{"compound": "m-HfO2", "system": "nitrogen atom occupying an oxygen lattice site paired with a scandium atom occupying a hafnium lattice site (NO–ScHf), charge -1, spin 1/2, on the O site with 4 Hf at a mean 2.20 Å, about C1 symmetry, nucleus: Sc with 6 O at 2.02 to 2.24 Å and 1 N at 2.53 Å, part of the defect, 2.53 Å from the atom with the most spin", "method": "DD-PBE0 on HSE06 geometries", "remark": "not checked against measurements; this charge is never the stable one", "⁴⁵Sc quadrupolar coupling constant CQ [MHz]": -12.1}
{"compound": "B1 MgO", "system": "scandium atom occupying a magnesium lattice site paired with a vacant oxygen site (ScMg–VO), charge 0, spin 1/2, about C2v symmetry, nucleus: Sc with 5 O at 2.13 to 2.25 Å, part of the defect and with the most spin", "method": "r2SCAN on HSE06 geometries", "remark": "not checked against measurements", "⁴⁵Sc quadrupolar coupling constant CQ [MHz]": 6.16}